Simulation summary

compound	symmetry	system	functional	remark	result
stepped Pt(100) surface with a single Bi adatom at a close-packed step	-	-	r²SCAN+rVV10	the program warned about an electronic state	distance to the closest Pt atom at the foot of the step 2.74 Å; Bader atomic charge at the step foot 0.82 e; absolute Hirshfeld spin moment at the foot of the step 0.00 μB
monoclinic HfO$_{2}$	-	pair made of a substitutional carbon impurity at the oxygen site and a substitutional tungsten impurity at the hafnium site ($\mathrm{C_{O}}$–$\mathrm{W_{Hf}}$), charge 0, on the O site with 3 Hf at 2.04 to 2.14 Å, atom: Hf with 6 O at 2.04 to 2.24 Å and 1 C at 2.20 Å, 2.2 Å from the defect	r²SCAN	-	ground-state q$_{Bader}$(Hf) 2.56 e; Bader charge difference Δq of Hf (defective minus pristine crystal) -0.09 e
Mo	Im-3m, No. 229	cleavage through a sheet of Au on Mo sites in the (100) plane, 2.52 Au per nm² or 1 per 4 primitive cells of the plane, neutral cell, cut between atomic planes 1.58 Å apart	PBEsol on rescaled r²SCAN geometries	not checked against measurements; may be of another magnetic state	change in unrelaxed cleavage energy per Au atom with respect to the pristine crystal -2.70 eV; critical stress σ$_{c}$ for rigid cleavage, estimated at the r²SCAN peak-stress opening 36.6 GPa; relative change in peak traction compared with the pure crystal, estimated at the r2SCAN peak opening -13.2 %
aqueous oxidation of the Si-Sb bond of Si(OH)3-SbH2 (a cluster model of antimony-doped silicon) by peracetic acid	-	3 further explicit waters, etchant at 1 mol/L, a second alternative to the lowest path found, multistep oxidation	PBE0-D3(BJ)/SMD//B3LYP-D4	this method missed its lab check; rough, as a constrained structure stands in for a saddle	effective activation Gibbs energy at 25 °C (maximum rise above the lowest preceding minimum, reactants included) 63.0 kJ/mol
Cu	Fm-3m, No. 225	solute Pt on the (111) surface, unreconstructed, with the A step (close-packed, with a square microfacet), on the vicinal (557) surface with terraces 12.4 Å wide, one Pt per 7.6 Å of step, relative to Pt in place of a top-layer Cu atom in the terrace's middle	RPBE on rescaled PBEsol geometries	not checked against measurements	E$_{site}$ (solute replacing Cu at the step edge) 0.24 eV; E$_{site}$ (solute replacing top-layer Cu at the step foot) -0.02 eV; energy of the adatom site at the step, with the extra Cu atom at its bulk chemical potential 0.71 eV; site energy of the solute adsorbed on the terrace, with a bulk reservoir for the extra copper atom 1.60 eV
wurtzite GaN	-	pair made of a substitutional aluminum impurity at the gallium site and a fluorine interstitial defect ($\mathrm{Al_{Ga}}$–$\mathrm{F_{i}}$), charge 0, spin 1/2, about Cs symmetry, nucleus: N with 4 Ga at 1.93 to 1.97 Å, 2.69 Å from the atom with the most spin	HSE	this charge is never the stable one	p-projected spin magnetization within the atom's PAW sphere 0.057 electrons
Si(100)-(2×1), with one F on each dimer atom	-	etch step (*Si)2(*SiF)SiF → the surface without it + SiF2(g) (SiF2 leaving, with its neighbour's F; doped with P; P in place of a subsurface Si, two bonds from the site), 1.18 nm² cell	r²SCAN+rVV10	this method missed its lab check on barriers; a state is metallic, and so sensitive to the k-mesh; for the first to leave a perfect terrace; for very heavy doping, and the dopant's effect is uncertain by about 0.1 eV; the saddle may be that of another motion	energy barrier 3.93 eV; reverse barrier from an intermediate 0.98 eV; effective activation energy E$_{a}$,eff (largest rise from any state to any subsequent state, desorption included) 4.32 eV
the second transition state in the aqueous cleavage of the Si-P bond of SiF3-PH2 (a cluster model of phosphorus-doped silicon) by F⁻	-	3 further explicit waters, etchant at 1 mol/L, associative path; at this point: Si-O forms	ωB97M-V/SMD//B3LYP-D4	-	Wiberg bond order (WBO) of the silicon–phosphorus bond to the leaving group 0.84; central Si atomic charge (IAO) 1.78 e; IAO atomic charge on the departing P atom -0.25 e; Wiberg bond order (WBO) of the forming silicon–oxygen bond 0.09
the reaction Rh(CH2CHCH)* → Rh* + CH2CHCH* on Rh(100)	-	-	rev-vdW-DF2	this method missed its lab check	activation barrier relative to the adsorbed reactant 0.26 eV
O vacancy in the near-interface region of amorphous Al$_{2}$O$_{3}$ on (001)-oriented bixbyite In$_{2}$O$_{3}$	-	3.1 Å into the amorphous Al2O3 from interface 2, at a site bonded to 3 Al, Fermi level at the VBM of bixbyite In2O3, against O2 molecules	r²SCAN	one site in one model; not checked against measurements	formation energy of the +1 charge state 3.91 eV; formation energy of the 0 charge state 6.44 eV
amorphous InGaO_x (In/Ga = 3/1)	-	O atom (bonded to 3 In and 1 Ga at 1.83 to 2.55 Å), defect-free, quenched sample 7	LAK on r²SCAN geometries	such values missed their lab check; a learned potential made the glass	C_Q(¹⁷O) 2.61 MHz
amorphous InZnO_x (In/Zn = 1/2)	-	O atom (bonded to 3 Zn; to 1 In and 3 Zn without the defect; 3.39 Å from the defect) at an O vacancy with two H 4.3 Å away (charge 0; as two H on metals; the missing O was bonded to 4 In; the metals nearest to the vacant site are In at 2.2 Å, In at 2.7 Å, In at 2.7 Å, In at 2.9 Å and Zn at 3.0 Å)	HSE06 on r²SCAN geometries	such values missed their lab check; a learned potential made the glass; includes a lasting rearrangement of the glass	C_Q(¹⁷O) 4.77 MHz